Simulation summary

Pt2Mo-type MoNi₂ (space group Immm, no. 71) by r2SCAN-L → formation energy from the elements -0.1 eV per atom
HfSn4S3Se7 (space group P3m1) by rVV10 → formation energy from the elements -0.5 eV per atom